Simulation summary

## w-Al<sub>0.67</sub>Sc<sub>0.33</sub>N:Ga with Ga at 16.7% of cation sites, (0001)-oriented film at -3% biaxial strain, single Al<sub>24</sub>Sc<sub>16</sub>Ga<sub>8</sub>N<sub>48</sub> special quasirandom structure
DFT-r2SCAN results
remark: the same calculation in r2SCAN+rVV10 missed its lab check
high-frequency dielectric constant perpendicular to the c axis: 5.11
high-frequency dielectric constant parallel to the c axis: 5.31

## w-AlN:Gd with Gd at 33.3% of cation sites, fully relaxed, single Al<sub>32</sub>Gd<sub>16</sub>N<sub>48</sub> SQS
DFT (LDA) results
remark: the same calculation in r2SCAN+rVV10 missed its lab check
high-frequency dielectric constant perpendicular to the c axis: 5.91
high-frequency dielectric constant parallel to the c axis: 5.95

## wz-Al<sub>0.75</sub>Sc<sub>0.25</sub>N:Zn,Ti with 8.33% Zn and 8.33% Ti as percentages of all cation sites, fully relaxed, single Al<sub>28</sub>Sc<sub>12</sub>Ti<sub>4</sub>Zn<sub>4</sub>N<sub>48</sub> SQS
DFT-PBEsol results
remark: the same calculation in r2SCAN+rVV10 missed its lab check
high-frequency dielectric constant perpendicular to the c axis: 5.79
high-frequency dielectric constant parallel to the c axis: 6.24

## w-Al<sub>0.75</sub>Sc<sub>0.25</sub>N:La with La at 2.08% of cation sites, fully relaxed, single Al<sub>35</sub>Sc<sub>12</sub>LaN<sub>48</sub> SQS
DFT-HSE06 results
remark: the same calculation in r2SCAN+rVV10 missed its lab check
high-frequency dielectric constant perpendicular to the c axis: 4.71
high-frequency dielectric constant parallel to the c axis: 4.87

## w-AlN:In with In at 16.7% of cation sites, (0001)-oriented film at +2% biaxial strain, single Al<sub>40</sub>In<sub>8</sub>N<sub>48</sub> special quasirandom structure
DFT-PBEsol results
remark: the same calculation in r2SCAN+rVV10 missed its lab check
high-frequency dielectric constant perpendicular to the c axis: 5.07
high-frequency dielectric constant parallel to the c axis: 5.27

## w-AlN:Nd with Nd at 25% of cation sites, fully relaxed, single Al<sub>36</sub>Nd<sub>12</sub>N<sub>48</sub> SQS
r2SCAN+rVV10 results
remark: this method missed its lab check
high-frequency dielectric constant perpendicular to the c axis: 5.44
high-frequency dielectric constant parallel to the c axis: 5.46

## w-Al<sub>0.83</sub>Sc<sub>0.17</sub>N:Y with Y at 2.08% of cation sites, fully relaxed, single Al<sub>39</sub>Sc<sub>8</sub>YN<sub>48</sub> SQS
DFT-PBEsol results
remark: the same calculation in r2SCAN+rVV10 missed its lab check
high-frequency dielectric constant perpendicular to the c axis: 5.07
high-frequency dielectric constant parallel to the c axis: 5.31

## w-ZnO:Be with Be at 16.7% of cation sites, fully relaxed, single Zn<sub>40</sub>Be<sub>8</sub>O<sub>48</sub> SQS
DFT-r2SCAN results
remark: the same calculation in r2SCAN+rVV10 missed its lab check
high-frequency dielectric constant perpendicular to the c axis: 3.97
high-frequency dielectric constant parallel to the c axis: 4.06

## wz-AlN:Li,P with 8.33% Li and 8.33% P as percentages of all cation sites, fully relaxed, single Al<sub>40</sub>Li<sub>4</sub>P<sub>4</sub>N<sub>48</sub> SQS
DFT (LDA) results
remark: the same calculation in r2SCAN+rVV10 missed its lab check
high-frequency dielectric constant perpendicular to the c axis: 4.60
high-frequency dielectric constant parallel to the c axis: 4.88

## w-AlN:In with In at 33.3% of cation sites, (0001)-oriented film at -2% biaxial strain, single Al<sub>32</sub>In<sub>16</sub>N<sub>48</sub> special quasirandom structure
DFT-PBEsol results
remark: the same calculation in r2SCAN+rVV10 missed its lab check
high-frequency dielectric constant perpendicular to the c axis: 5.40
high-frequency dielectric constant parallel to the c axis: 5.74

## wz-AlN:Zn,Ti with 4.17% Zn and 4.17% Ti as percentages of all cation sites, fully relaxed, single Al<sub>44</sub>Zn<sub>2</sub>Ti<sub>2</sub>N<sub>48</sub> SQS
DFT-r2SCAN results
remark: the same calculation in r2SCAN+rVV10 missed its lab check
high-frequency dielectric constant perpendicular to the c axis: 4.41
high-frequency dielectric constant parallel to the c axis: 4.66

## wz-ZnO:Na,B with 4.17% Na and 4.17% B as percentages of all cation sites, fully relaxed, single Zn<sub>44</sub>Na<sub>2</sub>B<sub>2</sub>O<sub>48</sub> SQS
DFT-HSE06 results
remark: the same calculation in r2SCAN+rVV10 missed its lab check
high-frequency dielectric constant perpendicular to the c axis: 3.65
high-frequency dielectric constant parallel to the c axis: 3.70

## wurtzite Al<sub>0.67</sub>Sc<sub>0.33</sub>N in which Zn replaces 12.5% of the cations and 4.17% of the N sites are left vacant for charge compensation, fully relaxed, single Al<sub>26</sub>Sc<sub>16</sub>Zn<sub>6</sub>N<sub>46</sub> SQS
DFT (LDA) results
remark: the same calculation in r2SCAN+rVV10 missed its lab check
high-frequency dielectric constant perpendicular to the c axis: 5.72
high-frequency dielectric constant parallel to the c axis: 6.19

## wz-AlN:Zn,Ti with 12.5% Zn and 12.5% Ti as percentages of all cation sites, fully relaxed, single Al<sub>36</sub>Zn<sub>6</sub>Ti<sub>6</sub>N<sub>48</sub> SQS
DFT (LDA) results
remark: the same calculation in r2SCAN+rVV10 missed its lab check
high-frequency dielectric constant perpendicular to the c axis: 5.38
high-frequency dielectric constant parallel to the c axis: 5.85

## wurtzite GaN with Mg on 8.33% of the cation sites and Zr on 8.33% of the cation sites, (0001) film at -2% biaxial strain, one quasi-random Ga40Mg4Zr4N48 cell
DFT (LDA) results
remark: the same calculation in r2SCAN+rVV10 missed its lab check
high-frequency dielectric constant perpendicular to the c axis: 5.84
high-frequency dielectric constant parallel to the c axis: 6.16

## wz-AlN:Ca,V with 33.3% Ca and 16.7% V as percentages of all cation sites, fully relaxed, single Al<sub>24</sub>Ca<sub>16</sub>V<sub>8</sub>N<sub>48</sub> SQS
r2SCAN+rVV10 results
remark: this method missed its lab check
high-frequency dielectric constant perpendicular to the c axis: 5.86
high-frequency dielectric constant parallel to the c axis: 5.97

## wurtzite AlN with Be on 12.5% of the cation sites and Ti on 12.5% of the cation sites, stress-free, one quasi-random Al36Be6Ti6N48 cell
DFT (LDA) results
remark: the same calculation in r2SCAN+rVV10 missed its lab check
high-frequency dielectric constant perpendicular to the c axis: 5.22
high-frequency dielectric constant parallel to the c axis: 5.65

## wurtzite AlN in which Zn replaces 6.25% of the cations and 2.08% of the N sites are left vacant for charge compensation, fully relaxed, single Al<sub>45</sub>Zn<sub>3</sub>N<sub>47</sub> SQS
DFT-r2SCAN results
remark: the same calculation in r2SCAN+rVV10 missed its lab check
high-frequency dielectric constant perpendicular to the c axis: 4.31
high-frequency dielectric constant parallel to the c axis: 4.56

## wurtzite Al0.67Sc0.33N with La on 8.33% of the cation sites, (0001) film at +2% biaxial strain, one quasi-random Al28Sc16La4N48 cell
DFT-r2SCAN results
remark: the same calculation in r2SCAN+rVV10 missed its lab check
high-frequency dielectric constant perpendicular to the c axis: 5.45
high-frequency dielectric constant parallel to the c axis: 5.61

## wz-Al<sub>0.67</sub>Sc<sub>0.33</sub>N:Ca,Hf with 2.08% Ca and 2.08% Hf as percentages of all cation sites, fully relaxed, single Al<sub>30</sub>Sc<sub>16</sub>HfCaN<sub>48</sub> SQS
DFT-PBEsol results
remark: the same calculation in r2SCAN+rVV10 missed its lab check
high-frequency dielectric constant perpendicular to the c axis: 5.49
high-frequency dielectric constant parallel to the c axis: 5.81

## wz-AlN:Mg,Si with 25% Mg and 25% Si as percentages of all cation sites, fully relaxed, single Al<sub>24</sub>Mg<sub>12</sub>Si<sub>12</sub>N<sub>48</sub> SQS
DFT-PBEsol results
remark: the same calculation in r2SCAN+rVV10 missed its lab check
high-frequency dielectric constant perpendicular to the c axis: 4.63
high-frequency dielectric constant parallel to the c axis: 4.83

## wz-AlN:B,Y with 8.33% B and 8.33% Y as percentages of all cation sites, fully relaxed, single Al<sub>40</sub>B<sub>4</sub>Y<sub>4</sub>N<sub>48</sub> SQS
DFT-PBEsol results
remark: the same calculation in r2SCAN+rVV10 missed its lab check
high-frequency dielectric constant perpendicular to the c axis: 5.01
high-frequency dielectric constant parallel to the c axis: 5.13

## wurtzite AlN with Ga on 16.7% of the cation sites, stress-free, one quasi-random Al40Ga8N48 cell
DFT-r2SCAN results
remark: the same calculation in r2SCAN+rVV10 missed its lab check
high-frequency dielectric constant perpendicular to the c axis: 4.35
high-frequency dielectric constant parallel to the c axis: 4.53

## wz-GaN:Zn,Ta with 33.3% Zn and 16.7% Ta as percentages of all cation sites, fully relaxed, single Ga<sub>24</sub>Zn<sub>16</sub>Ta<sub>8</sub>N<sub>48</sub> SQS
DFT-HSE06 results
remark: the same calculation in r2SCAN+rVV10 missed its lab check
high-frequency dielectric constant perpendicular to the c axis: 5.67
high-frequency dielectric constant parallel to the c axis: 5.93

## wz-AlN:Zn,Si with 16.7% Zn and 16.7% Si as percentages of all cation sites, (0001)-oriented film at -3% biaxial strain, single Al<sub>32</sub>Zn<sub>8</sub>Si<sub>8</sub>N<sub>48</sub> special quasirandom structure
DFT-PBEsol results
remark: the same calculation in r2SCAN+rVV10 missed its lab check
high-frequency dielectric constant perpendicular to the c axis: 4.80
high-frequency dielectric constant parallel to the c axis: 5.14

## w-GaN:In with In at 33.3% of cation sites, fully relaxed, single Ga<sub>32</sub>In<sub>16</sub>N<sub>48</sub> SQS
DFT-PBEsol results
remark: the same calculation in r2SCAN+rVV10 missed its lab check
high-frequency dielectric constant perpendicular to the c axis: 6.87
high-frequency dielectric constant parallel to the c axis: 7.10

## wz-GaN:Mg,Hf with 12.5% Mg and 12.5% Hf as percentages of all cation sites, fully relaxed, single Ga<sub>36</sub>Mg<sub>6</sub>Hf<sub>6</sub>N<sub>48</sub> SQS
DFT-PBEsol results
remark: the same calculation in r2SCAN+rVV10 missed its lab check
high-frequency dielectric constant perpendicular to the c axis: 6.03
high-frequency dielectric constant parallel to the c axis: 6.33

## w-Al<sub>0.75</sub>Sc<sub>0.25</sub>N:Ga with Ga at 50% of cation sites, fully relaxed, single Ga<sub>24</sub>Sc<sub>12</sub>Al<sub>12</sub>N<sub>48</sub> SQS
DFT-r2SCAN results
remark: the same calculation in r2SCAN+rVV10 missed its lab check
high-frequency dielectric constant perpendicular to the c axis: 5.34
high-frequency dielectric constant parallel to the c axis: 5.52

## w-AlN:Sc with Sc at 16.7% of cation sites, (0001)-oriented film at -2% biaxial strain, single Al<sub>40</sub>Sc<sub>8</sub>N<sub>48</sub> special quasirandom structure
DFT (LDA) results
remark: the same calculation in r2SCAN+rVV10 missed its lab check
high-frequency dielectric constant perpendicular to the c axis: 4.89
high-frequency dielectric constant parallel to the c axis: 5.14

## w-AlN:La with La at 4.17% of cation sites, fully relaxed, single Al<sub>46</sub>La<sub>2</sub>N<sub>48</sub> SQS
r2SCAN+rVV10 results
remark: this method missed its lab check
high-frequency dielectric constant perpendicular to the c axis: 4.44
high-frequency dielectric constant parallel to the c axis: 4.60

## wurtzite GaN with La on 33.3% of the cation sites, (0001) film at 0% biaxial strain, one quasi-random Ga32La16N48 cell
DFT (LDA) results
remark: the same calculation in r2SCAN+rVV10 missed its lab check
high-frequency dielectric constant perpendicular to the c axis: 7.54
high-frequency dielectric constant parallel to the c axis: 7.49

## w-Al<sub>0.75</sub>Sc<sub>0.25</sub>N:Ga with Ga at 33.3% of cation sites, fully relaxed, single Al<sub>20</sub>Ga<sub>16</sub>Sc<sub>12</sub>N<sub>48</sub> SQS
r2SCAN+rVV10 results
remark: this method missed its lab check
high-frequency dielectric constant perpendicular to the c axis: 5.16
high-frequency dielectric constant parallel to the c axis: 5.34